DFT results

Crystal & Symmetry & System & Theory & Remark & Result \\
\hline
reaction Mo(cyclo[CCHCHCHCH])(Cp)* → Mo(Cp)* + cyclo[CCHCHCHCH]* on Si-terminated Mo5Si3(110) & - & - & harmonic transition-state theory on RPBE//rev-vdW-DF2 & - & log10 k$_f$(200 °C) in s⁻¹ 1.6; log10 k$_f$(300 °C) in s⁻¹ 3.6; log10 k$_f$(400 °C) in s⁻¹ 5.0; 300 °C reverse rate constant per site at unit coverages, log10(k/s⁻¹) 2.2 \\
α-quartz germanium dioxide & P3$_1$21, No. 152 & Y$_{\mathrm{Ge}}$–V$_{\mathrm{O}}$, energetically preferred configuration in each charge state & DD-r2SCAN & not checked against measurements & lowest diagonal component of the elastic dipole tensor in its principal axes, for charge state +1 and a Fermi level at the valence band edge (positive if it swells the crystal) -2.3 eV; second-largest principal value of the elastic dipole tensor P$_{ij}$ at q = +1 with the Fermi level at the valence band edge (positive sign for expansion) -1.1 eV; highest elastic dipole principal value for the defect with charge +1, Fermi level at the top of the valence band (expansion positive) 3.2 eV \\
Ga-Zn-O in the amorphous phase (Ga:Zn at. ratio 1:2) & - & O atom (neighbours Ga at 1.87 Å (which has 4 O), Zn at 1.96 Å (4 O), Zn at 2.03 Å (4 O), Zn at 2.12 Å (4 O); 2.69 Å from the defect) at an O vacancy (charge +2; the missing O was bonded to 1 Ga and 2 Zn; nearest metals Zn at 2.3 Å, Zn at 2.6 Å, Ga at 2.9 Å, Zn at 3.1 Å and Zn at 3.1 Å) & LAK with a full core hole on r2SCAN geometries & such values missed their lab check; a learned potential made the glass & O K-edge XAS onset shift vs. the same atom in the defect-free structure 0.12 eV; O K-edge XANES centroid shift (same atom, with defect minus without) -0.03 eV \\
a-In–Ga–Zn–O with cation ratio In:Ga:Zn = 2:3:1 & - & O atom (bonded to 1 In, 1 Ga and 1 Zn; 2.60 Å from the defect) at interstitial H (charge +1; as a hydroxyl; nearest metals Ga at 2.6 Å, Ga at 2.6 Å, In at 2.7 Å, Zn at 2.8 Å and Ga at 2.8 Å) & r²SCAN & such values missed their lab check; a learned potential made the glass; includes a lasting rearrangement of the glass & oxygen-17 quadrupolar coupling C_Q 4.12 MHz; asymmetry parameter η of the electric field gradient tensor 0.18 \\
amorphous In-Ga oxide (In:Ga = 1:2) & - & O atom (bonded to 1 In and 2 Ga; 2.50 Å from the defect) at an O vacancy (charge +2; the missing O was bonded to 1 In and 3 Ga; nearest metals Ga at 1.8 Å, Ga at 2.3 Å, In at 2.8 Å, Ga at 3.2 Å and Ga at 3.5 Å) & HSE06 on r2SCAN geometries & such values missed their lab check; a learned potential made the glass & oxygen-17 quadrupolar coupling C_Q 4.39 MHz \\
elementary step SiCl$_4$* → SiCl$_3$* + Cl* on the Si termination of Mo$_3$Si(110) at 8.9 nm⁻² C precoverage & - & slab cell with a surface area of 1.35 nm² & r2SCAN+rVV10//rev-vdW-DF2 & not checked against measurements; the surface itself rearranges; an adsorbed state may be short-lived; may include a further rebuilding of the surface & reaction energy for separately adsorbed reactants and products -1.21 eV \\
Mo$_2$C (dimolybdenum carbide) & Pbcn, No. 60 & In$_{\mathrm{Mo}}$ & optB86b-vdW on r2SCAN geometries & not checked against measurements & defect formation energy of dissolved In, chemical potentials fixed by bulk In and bulk Mo 2.80 eV \\
initially bare GaAs(110), after adsorbing 11.8 Br per nm² & - & reaction HBr(g) → Br(surface) + 1/2 H2(g), 1.35 nm² cell & RPBE//r2SCAN+rVV10 & r2SCAN+rVV10 missed its lab check on metals; a rebuilt layer, which a real surface needn't reach & average reaction energy from zero to this coverage -0.49 eV \\
zinc-blende gallium phosphide & - & Ru$_{\mathrm{Ga}}$, energetically preferred configuration in each charge state & DD-r2SCAN & not checked against measurements & diagonal component of the isotropic elastic dipole tensor, P$_{11}$ = P$_{22}$ = P$_{33}$ (charge state +1, E$_F$ at VBM, positive for lattice expansion) -1.8 eV \\
RuSi (ruthenium monosilicide) & Pm-3m, No. 221 & Zn impurity, chemical potentials bounded by the elemental phases or spontaneous vacancy formation, competing compounds not considered & PBEsol on r2SCAN geometries & not checked against measurements & activation energy for interstitial diffusion at equilibrium under Ru-rich conditions, referenced to the most stable site 7.80 eV; activation energy for interstitial diffusion at equilibrium under Si-rich conditions, referenced to the most stable site 6.88 eV \\
a 2-atom Zn cluster on TiN(111), with a full layer of O in the places of the next N & - & lowest form found, unreacted with the surface & RPBE & the same calculation in r2SCAN+rVV10 missed its lab check; an idealized termination & binding energy per atom relative to isolated adatoms (positive = bound) 0.02 eV; energy to remove one atom from the cluster as an isolated adatom 0.03 eV; energy per atom relative to the bulk metal 0.71 eV; E$_b$ = (E$_{slab}$ + n E$_{atom}$ − E$_{cluster}$/slab)/n 0.03 eV \\
SiH2(NHtBu)2 adsorbed on hydroxylated β-Ga2O3(010), with 5.8 terminal OH and 5.8 bridging OH per nm² & - & coverage 0.49 per nm², intact & r2SCAN+rVV10 & - & deformation energy of the substrate 0.11 eV; deformation energy of the adsorbate 0.17 eV; interaction energy (E$_{int}$) of the distorted fragments, adsorbate and surface -1.45 eV; dispersion component of the adsorption energy from the nonlocal correlation functional -0.65 eV \\
CH$_3$CH$_2$OH(ads) → CH$_3$CH$_2$O(ads) + H(ads) on Ru(0001) at a C$_2$H$_5$ precoverage of 4.9 nm⁻² & - & slab cell with a surface area of 1.02 nm² & RPBE//rev-vdW-DF2 & the layer has a lower arrangement that the search missed; the layer rearranges into a lower form than its reference; the search may have missed a lower arrangement of the layer; any barrier to entering the layer is left out & TS energy vs. gas-phase reactant 1.05 eV \\
3C-silicon carbide & F-43m, No. 216 & Al$_{\mathrm{Si}}$–H$_{\mathrm{i}}$, 3C polytype, charge 0, Cs symmetry, atom: the defect's Al, with 1 H and 4 C as neighbours & r²SCAN & - & maximum eigenvalue of the atom's 3×3 on-site Hessian block (all other atoms frozen) 25.8 eV/Å²; middle eigenvalue of the on-site force-constant matrix with all other atoms held fixed 24.4 eV/Å²; minimum principal value of the onsite force-constant tensor Φ$_{ii}$ (all other atoms clamped) 11.3 eV/Å² \\
TiSi$_2$ (titanium disilicide) & Cmcm, No. 63 & argon trapped by the silicon vacancy, most stable inequivalent Si site, Ar with 4 Ti + 8 Si neighbours, including the vacancy formation energy, gaseous Ar reference, Si removed to elemental Si & r2SCAN+rVV10 on rescaled r2SCAN geometries & not checked against measurements & heat of solution without zero-point correction 6.83 eV; solution energy E$_{sol}$ with r²SCAN ZPE 6.87 eV \\
Ga at the coincidence interface of Mo(110) with TiN(001) & - & substituting on the most compressed Mo site, one solute atom per 0.84 nm², matched at 12:10 surface cells, rotated by 26.2°, TiN strained by -1.9% and -4.1% & r²SCAN & not checked against measurements; an idealized interface, with no sites tried inside the TiN & energy change on moving the solute from a substitutional site in bulk Mo to the segregation site -0.15 eV \\
InGaZnO$_4$ (amorphous, surface OH: 6.9 nm⁻²) & - & band of the bend of OH bonded to Ga and In (the 2nd highest in wavenumber of 3 such; one mode per cell) at the reacting site after the step O-H* + O-AlCl2* → (O)2AlCl* + HCl (earlier: AlCl3 monomer binds at O-H and loses Cl as HCl), 1.2 nm² per periodic cell & GGA-PBEsol & not checked against measurements; one small patch, and a learned potential made the glass; other bonds also changed, which the equation doesn't show; the product may have lower forms & out-of-plane IR intensity per cell 0.6 km/mol \\
non-crystalline In$_2$O$_3$ & - & In atom (bonded to 5 O; 3.84 Å from the defect) at interstitial H (charge -1; as H on metal; nearest metals In at 1.7 Å, In at 2.2 Å, In at 2.6 Å, In at 2.8 Å and In at 2.9 Å) & LAK on r2SCAN geometries & such values missed their lab check, which had only other elements; a learned potential made the glass; usually not the lowest form at this charge & C_Q (e²qQ/h) of ¹¹⁵In 256 MHz \\
rhombohedral barium titanate & - & Pt$_{\mathrm{Ba}}$, using elemental reference phases for the atomic chemical potentials & r2SCAN with HSE06 band edges & not checked against measurements & formation energy with the Fermi level at midgap 8.14 eV; energetically most favorable charge state, Fermi level halfway between VBM and CBM 0.00 e \\
breaking of the Zr-O bond by aqueous F⁻ in zirconium silicate modeled as the cluster Zr(OH)$_3$-OSi(OH)$_3$ & - & 3 additional explicit water molecules, 1 M etchant, pathway in which the metal first binds the incoming group & ωB97M-V/C-PCM//B3LYP-D4 & this method missed its lab check; includes the metal's uptake of water; the metal may hold too few waters; forms with a further bridge, which can be much lower, were left out & Gibbs free energy change from the separated reactants to the product complex at 25 °C -73.8 kJ/mol \\
C-type dysprosium oxide & - & As$_{\mathrm{O}}$, at the chemical-potential limit giving the lowest formation energy, Δμ(As) = 0 eV, Δμ(O) = -3.94 eV (elemental references) & r2SCAN with HSE06 band edges & an unsure finite-size correction; the guest's 4f shell is frozen; not checked against measurements & formation energy in the +7 charge state with the Fermi level at the valence band maximum -7.59 eV; formation energy in the +6 charge state with the Fermi level at the valence band maximum -6.59 eV \\
(10-14)-oriented MnCl$_2$ surface & - & reaction Mn* + 2 Cl* + 2 H(Me2amd)(g) → Mn vacancy + Mn(Me2amd)2(g) + 2 HCl(g) (Me2amd = N,N'-dimethylacetamidinate) at a top Mn atom (originally bonded to 5 Cl), 1.58 nm² slab cell & HSE06-D3(BJ)//r2SCAN+rVV10 & r2SCAN+rVV10 missed its lab check on which materials etch & overall reaction energy per removed atom 4.09 eV \\
Ti$_2$CN & I4$_1$/amd, No. 141 & Hf diffusion by exchange with a vacancy, ordered alloy, substitutional on the Ti site, paired with a Ti vacancy & r²SCAN & - & QTAIM (Bader) net atomic charge of Hf at the saddle point 2.11 e; local magnetic moment on Hf in the transition state 0 μ_B; transition-state relaxation volume 9.9 Å3; closest Hf-N contact in the saddle-point configuration 2.16 Å; closest Hf-C contact in the saddle-point configuration 2.17 Å \\
clean Co(0001) & - & B atom (in BH2; bonded to 2 H, and to 3 Co of the surface) of the adsorbed product of the step BH3 → BH2* + H*, coverage 1.19 × 10¹⁴ cm⁻² & r2SCAN+rVV10 & the product may have lower forms & shortest B–H bond 1.19 Å; maximum bond distance r$_{max}$(B–H) 1.33 Å; distance from B to the nearest surface Co atom 1.93 Å; B-Co bond length to surface (max) 2.13 Å; height above the topmost non-hydrogen atom of the adsorbate-free surface 1.5 Å \\
silicon grain boundary diffusion in fcc rhodium at the Σ9 (114)[1-10] symmetric tilt GB & - & - & r²SCAN & this method missed its lab check & substitutional silicon energy relative to the most stable silicon state there 0.00 eV; relative energy of the substitutional Si–vacancy pair on Rh sites, referenced to the most stable Si state there 0.93 eV; E(Si interstitial or interstitialcy) − E(most stable Si state there) 1.52 eV \\
In-Zn-O in the amorphous phase (In:Zn at. ratio 1:1) & - & Zn atom (bonded to 4 O; 3.45 Å from the defect) at interstitial H (charge -1; as a hydroxyl; nearest metals In at 2.2 Å, Zn at 2.3 Å, Zn at 2.3 Å, Zn at 2.5 Å and Zn at 2.8 Å) & LAK on r2SCAN geometries & such values missed their lab check; a learned potential made the glass; it may ionize in a larger cell; metals trap two of the electrons, and in HSE06 such forms are almost never as stable as charge +1 & electric quadrupole interaction constant C_Q(⁶⁷Zn) 20.7 MHz \\
monoclinic hafnium oxide & P2$_1$/c, No. 14 & Ta$_{\mathrm{Hf}}$–Zr$_{\mathrm{Hf}}$, charge 0, spin 1/2, about C1 symmetry, nucleus: Hf with 7 O at 2.04 to 2.26 Å, 3.29 Å from the atom with the most spin & DD-PBE0 on HSE06 geometries & hardly checked against measurements for such a metal; the isotropic part lacks core polarization & ¹⁷⁷Hf Fermi contact hyperfine interaction 7.33 MHz; ¹⁷⁷Hf anisotropic hyperfine parameter b (A∥ = a + 2b) 0.27 MHz \\
Q³ α-cristobalite SiO$_2$(101) surface (4.9 SiOH nm⁻²) & - & band of the bend of CH bonded to two C and Hf (mixed with the C-C stretch of CH bonded to two C and Hf; the 3rd highest in wavenumber of 7 such; 3 modes per cell) at the reacting site after the step O-H* + Hf(MeCp)2Me(OMe) → O-Hf(MeCp)Me(OMe)* + MeCpH, 1.6 nm² per periodic cell & r2SCAN+rVV10 & such values missed their lab check in r2SCAN+rVV10; the product may have lower forms & intensity-weighted band centre (harmonic) 1074 1/cm \\
polar orthorhombic (Pca21) Hf$_{0.5}$Zr$_{0.5}$O$_2$ with Be on 3.12% of the cation sites and compensating vacancies on 1.56% of the O sites & - & (001) film, -2% biaxial strain, Zr$_{16}$Hf$_{15}$BeO$_{63}$ SQS cell, homogeneous polarization switching via Pbcm with O crossing the cation planes & r²SCAN & the same calculation in r2SCAN+rVV10 missed its lab check; real films switch at far lower fields & homogeneous-switching coercive field from the path's steepest slope, forward 16.8 MV/cm; intrinsic switching field from the maximum slope of the energy path, backward 17.7 MV/cm \\
alpha-Al2O3 & R-3c & N on O's site next to Si on Al's site, charge -1, spin 1/2, about C1 symmetry, nucleus: N with 1 Si at 1.68 Å and 3 Al at 1.85 to 1.96 Å, part of the defect, 1.68 Å from the atom with the most spin & DD-PBE0 on HSE06 geometries & this charge is never the stable one & a$_{iso}$(¹⁴N) 20.0 MHz; axial part b of the ¹⁴N hyperfine interaction (A∥ = a$_{iso}$ + 2b) 2.42 MHz; ¹⁴N nuclear quadrupole coupling constant 1.03 MHz; Voronoi atomic spin population ρ 0.042 electrons \\
WSe$_2$ (tungsten diselenide) & - & recoil event initiated on the selenium sublattice, 2H polytype, coordinated by 3 W, 150-atom supercell, T = 0 K, r2SCAN+rVV10 lattice parameters, recoil direction about 3° from [000-1] and 128° from the direction to a bonded neighbor, impact parameter 0.2 Å with the W atom 4.9 Å ahead & r2SCAN molecular dynamics & - & maximum excursion d$_{max}$ of the primary knock-on atom (PKA) following a recoil of 51.4 eV 3.53 Å \\
Ag segregated at the Σ5 (310)[001] symmetric tilt grain boundary in fcc Ir & - & areal solute density 1/0.94 nm⁻² & r²SCAN & only its sign was checked against measurements & ΔW$_{sep}$ per solute atom (Rice-Wang), as-cleaved solute site, negative for embrittlement -0.57 eV; Δ(2γ_int), solute left at its as-cleaved site -0.10 J m-2 \\